InAs (110) surface, otherwise clean, reaction H* + H* → H2(g) (recombinative desorption) at two top atoms that face each other across a trough (In-H and As-H), lateral cell area of 1.57 nm² by HSE06-D3(BJ)//r2SCAN+rVV10 (remark: r2SCAN+rVV10 missed its lab check on barriers) -> activation barrier 0.70 eV, reverse activation energy from the adsorbed products 1.17 eV
fluorinated m-ZrO$_2$($\bar{1}$11) with 18.0 F/nm², ligand transfer F* + HCOOH → HCOO* + HF, which hands HCOO to a top Zr atom (originally bonded to 5 F and 3 O), A = 1.33 nm² per surface cell by r2SCAN+rVV10 (remark: this method missed its lab check on barriers; the starting site has a lower form; the surface is metastable, as it has a lower form) -> energy barrier from the adsorbed state 0.82 eV, apparent activation barrier relative to the separated reactants -0.41 eV, reverse activation energy from the adsorbed products 0.01 eV
α-quartz SiO$_2$(10$\bar{1}$0) with 7.6 vicinal silanols per nm², etch step (*O)3Si(OH) + HCl(g) → (*O)2SiCl(OH) + *OH (HCl breaking the Si-O back bond), 1.31 nm² slab model by rev-vdW-DF2//r2SCAN+rVV10 (remark: r2SCAN+rVV10 missed its lab check on barriers) -> activation energy E$_a$ with respect to the adsorbed reactant state 2.05 eV, transition state energy E$_{TS}$ referenced to the free reactants 1.67 eV, reverse activation energy 0.59 eV
clean InN (11$\bar{2}$0), reaction AlCl3(g) → AlCl2* + Cl* (dissociative adsorption; AlCl2 goes to the In atom and Cl to the N atom) at two bonded surface atoms (bare In and bare N), lateral cell area of 1.40 nm² by rev-vdW-DF2//r2SCAN+rVV10 (remark: r2SCAN+rVV10 missed its lab check on barriers; a lower path may exist) -> energy barrier measured from the adsorbed state 2.93 eV, relative energy of the transition state (zero = separated reactants) -0.48 eV, reverse activation energy 0.32 eV
Si(111), with one F on each top Si atom, etch step (*Si)SiF3 + Br(g) → *Si• + SiBrF3(g) (Br• breaking the last Si-Si back bond; once the site has reacted with 2 F2), 1.15 nm² cell by HSE06-D3(BJ)//r2SCAN+rVV10 with a ωB97M-V cluster correction (remark: r2SCAN+rVV10 missed its lab check on barriers; an adsorbed atom starts beneath the surface; its electronic state is in doubt; semilocal DFT tends to lower or remove radicals' barriers) -> energy barrier from the adsorbed state 0.51 eV
AlN (10$\bar{1}$0) surface, otherwise clean, reaction GaCl3(g) + NH2* → NH(GaCl2)* + HCl(g) (exchange with a surface group; the two bonds swap partners) at a surface Al atom, with an H-terminated N neighbour, 1.23 nm² supercell by RPBE//r2SCAN+rVV10 (remark: not checked against measurements; the reference surface relaxed to a lower form; the saddle covers only part of the step; the surface rearranged as it relaxed) -> energy barrier measured from the adsorbed state 2.13 eV, relative energy of the transition state (zero = separated reactants) -0.20 eV, overall energy barrier including desorption (largest rise from any state to a later one) 2.39 eV
Ge(100)-(2×1), with one H on each dimer atom, etch step (*Ge)2GeI2 + I(g) → (*Ge)GeI3 + *Ge• (I• breaking the Ge-Ge back bond; once the site has reacted with 1 HI), 1.28 nm² cell by HSE06-D3(BJ)//r2SCAN+rVV10 (remark: this method missed its lab check on barriers; a structure isn't fully relaxed; its electronic state is in doubt; semilocal DFT tends to lower or remove radicals' barriers; the saddle may be that of another motion) -> energy barrier from the adsorbed state 0.15 eV, reverse activation energy 0.31 eV, overall activation energy, taken as the largest climb from any state to a later one 0.15 eV
bare tetragonal SrTiO3(001), SrO-ended, etch step CF3I(g) → CF3 (on 1 O and 2 Sr) + I (on 2 Sr), with the surface's Ti-O, Sr-O and Sr-O parted (CF3I breaking its C-I bond), 1.21 nm² cell by ωB97M-V//r2SCAN+rVV10 (remark: not checked against measurements) -> energy barrier from the adsorbed state 1.96 eV, apparent activation barrier relative to the separated reactants 1.16 eV, reverse activation energy 4.92 eV
(11$\bar{2}$0) surface of GaN, otherwise clean, reaction N2H4(g) + H* → N2H3* + H2(g) (exchange with a surface group; the molecule's H atom bonds to the surface group's H atom, and the rest of the molecule stays on the surface) at a surface Ga atom, lateral cell size 1.14 nm² by r2SCAN+rVV10 (remark: not checked against measurements) -> reaction barrier with respect to the adsorbed initial state 1.70 eV, transition state energy E$_{TS}$ referenced to the non-interacting reactants -0.36 eV, reverse activation energy relative to the adsorbed products 0.57 eV
(0001) surface of β-Si$_3$N$_4$ covered by 6.0 NH$_2$ and 6.0 NH per nm², reaction N-AlMe(OiPr)* + NH3 → N-Al(NH2)(OiPr)* + CH4 (co-reactant's ligand exchange; following N-H* + AlMe2(OiPr) → N-AlMe(OiPr)* + CH4; the grafted Al is bonded to one N and two NH2 of the surface), lateral cell area of 1.50 nm² by RPBE//r2SCAN+rVV10 (remark: r2SCAN+rVV10 missed its lab check on barriers; a lower path may exist) -> E$_a$,fwd, largest local-minimum-to-saddle rise 1.22 eV, backward barrier, largest climb from a minimum to a saddle 2.11 eV
otherwise H-terminated 4H-SiC(000$\bar{1}$), reaction SiF4(g) → SiF3* + F* (dissociative adsorption) at two neighbouring top atoms (bare C and bare C), lateral cell area of 0.98 nm² by rev-vdW-DF2//r2SCAN+rVV10 (remark: r2SCAN+rVV10 missed its lab check on barriers; a barrierless path may exist; a lower path may exist; its electronic state is in doubt) -> energy barrier measured from the adsorbed state 0.34 eV, relative energy of the transition state (zero = separated reactants) 0.06 eV, reverse activation energy 2.09 eV, overall reaction barrier, maximum energy rise from any state to a subsequent state 0.34 eV
TiN(100) at zero adsorbate coverage, etch step ClF3(g) → Cl (on 1 Ti) + 3 F (each on 1 Ti) (ClF3 breaking its Cl-F bond), A = 1.16 nm² per surface cell by r2SCAN+rVV10 (remark: not checked against measurements; no saddle was found) -> E$_a$ from the initial state of the path 0.00 eV
InF$_3$(01$\bar{1}$2), ligand transfer F* + SiCl4 → Cl* + SiFCl3, which hands Cl to a top In atom (originally bonded to 6 F; already with 1 Cl in place of as many F), A = 1.17 nm² per surface cell by r2SCAN+rVV10 (remark: this method missed its lab check on barriers; a lower path may exist) -> energy barrier from the adsorbed state 0.65 eV, apparent activation barrier relative to the separated reactants 0.15 eV
α-AlF$_3$(01$\bar{1}$2) plus one AlF$_3$ unit, ligand transfer F* + Si(CH3)3(NMe2) → NMe2* + SiF(CH3)3, which hands NMe2 to the added Al atom (originally bonded to 5 F), A = 1.92 nm² per surface cell by HSE06-D3(BJ)//r2SCAN+rVV10 (remark: r2SCAN+rVV10 missed its lab check on barriers) -> energy barrier from the adsorbed state 1.45 eV, apparent activation barrier relative to the separated reactants 0.04 eV, reverse barrier (from the adsorbed state) 0.94 eV
H-covered In$_{0.5}$Ga$_{0.5}$P(001)-2×2, reaction SiH4(g) + H* → SiH3* + H2(g) (exchange with a surface group; the molecule's H atom bonds to the surface group's H atom, and the rest of the molecule stays on the surface) at a surface P atom, one hydrogen atom per dimer, 1.28 nm² surface cell by RPBE//r2SCAN+rVV10 (remark: not checked against measurements; one random arrangement of the alloy) -> energy barrier measured from the adsorbed state 1.26 eV, relative energy of the transition state (zero = separated reactants) 1.43 eV, overall energy barrier including desorption (largest rise from any state to a later one) 1.43 eV
clean GaN(10$\bar{1}$0) surface with one substitutional scandium atom at the nearest like top-layer site not directly bonded to the reacting site, reaction Ga(CH3)3(g) → Ga(CH3)2* + CH3* (dissociative adsorption; Ga(CH3)2 goes to the N atom and CH3 to the Ga atom) at two bonded surface atoms (bare Ga and bare N), lateral cell area of 1.32 nm² by RPBE//r2SCAN+rVV10 (remark: r2SCAN+rVV10 missed its lab check on barriers) -> energy barrier measured from the adsorbed state 0.05 eV, relative energy of the transition state (zero = separated reactants) -0.52 eV, reverse activation energy 0.63 eV
Ti(0001) with 0.8 Br/nm² on the terrace, etch step *Ti + *Br → TiBr(g) (the Ti is an adatom, and takes Br from the terrace), A = 1.19 nm² per surface cell by r2SCAN+rVV10 (remark: not checked against measurements; r2SCAN+rVV10's magnetism here may be an artefact; the saddle may be that of another motion) -> activation barrier 0.16 eV, reverse activation energy from the adsorbed products 0.19 eV
non-crystalline WO$_3$, reaction W-O + HBr → W-Br + H-O of one molecule with one W-O bond, bond with min. E$_{TS}$ among those tested by rev-vdW-DF2 on r2SCAN+rVV10 geometries (remark: barely checked against measurements; a learned potential made the glass; its cells are open ones, with large voids; probably about 0.2 eV too low, to judge by coupled cluster on molecules; the search is unsure in glasses with a metal; the molecule may have easier ways to react; the attacked bond doesn't fully break) -> activation barrier ΔE‡ referenced to the molecule's most stable precursor state at the bond 0.25 eV
hydroxylated bixbyite In$_2$O$_3$(111) with 3.4 bridging OH/nm², reaction OH* + H2S → SH* + H2O (surface group's replacement), lateral cell area of 1.78 nm² by r2SCAN+rVV10 (remark: not checked against measurements; a barrierless path may exist; the product isn't quite the equation's; the saddle may be that of another motion) -> activation energy from an intermediate 0.15 eV, relative energy of the transition state (zero = separated reactants) -0.57 eV, reverse barrier relative to an intermediate state 0.59 eV, overall energy barrier including desorption (largest rise from any state to a later one) 0.57 eV
Nb(110) with 0.8 F/nm² on the terrace, etch step *NbF4 + *F → NbF5(g) (the Nb is an adatom, and takes F from the terrace), A = 1.23 nm² per surface cell by rev-vdW-DF2//r2SCAN+rVV10 (remark: not checked against measurements; a higher saddle may lie on the way) -> activation barrier 0.73 eV
hydroxylated alpha-Al$_2$O$_3$ (0001) surface with 15.3 bridging OH groups per square nanometre, reaction O-AlMe(OiPr)* + H2O2 → O-Al(OMe)(OiPr)* + H2O (oxidant's insertion; following O-H* + AlMe2(OiPr) → O-AlMe(OiPr)* + CH4; the grafted Al is bonded to one O and one OH of the surface), lateral cell area of 1.37 nm² by ωB97M-V//r2SCAN+rVV10 (remark: not checked against measurements; its electronic state is in doubt) -> energy barrier measured from the adsorbed state 1.24 eV, relative energy of the transition state (zero = separated reactants) 0.29 eV, reverse activation energy from the adsorbed products 4.98 eV
amorphous Si$_2$N$_2$O with NH$_2$, OH and NH surface densities of 1.7, 3.4 and 3.4 nm⁻², respectively, etch step (*N)(*O)2Si(NH2) + HF(g) + HF(g) → (*N)(*O)SiF(NH2) + *OH + HF(g) (HF breaking the Si-O back bond, with a second HF as the proton's relay), 1.18 nm² slab cell, reaction at the Si with starting bonds of 1.63 and 1.64 Å to O and 1.71 and 1.72 Å to N, of which the 1.63 Å one is cleaved by HSE06-D3(BJ)//r2SCAN+rVV10 (remark: r2SCAN+rVV10 missed its lab check on barriers; a higher saddle may lie on the way; its edge-sharing tetrahedra may be unusually reactive; one patch of a glass that a learned potential made; one site of one small amorphous model; the surface is metastable, as it has a lower form) -> activation energy E$_a$ with respect to the adsorbed reactant state 1.21 eV, transition state energy E$_{TS}$ referenced to the free reactants -0.42 eV, reverse activation energy relative to the adsorbed products 0.52 eV
Ge(001) surface with a 2×1 surface unit cell and Cl termination, reaction SiH2(g) + Cl* → SiH2Cl* (insertion in a surface bond) at a surface Sn atom next to Ge, lateral cell area of 2.56 nm² by HSE06-D3(BJ)//r2SCAN+rVV10 (remark: not checked against measurements; a lower path may exist) -> energy barrier measured from the adsorbed state 0.17 eV, reverse activation energy 1.64 eV
(010)-oriented β-Ga$_2$O$_3$ with a hydroxylated surface, 5.8 terminal and 5.8 bridge-bonded OH per nm², reaction O-Sn(OMe)3* + H2O → O-Sn(OH)(OMe)2* + MeOH (co-reactant's ligand exchange; following O-H* + Sn(OMe)4 → O-Sn(OMe)3* + MeOH; the grafted Sn is bonded to two O and one OH of the surface), lateral cell area of 1.37 nm² by RPBE//r2SCAN+rVV10 (remark: r2SCAN+rVV10 missed its lab check on barriers) -> energy barrier measured from the adsorbed state 1.15 eV, relative energy of the transition state (zero = separated reactants) 0.89 eV, reverse activation energy from the adsorbed products 1.17 eV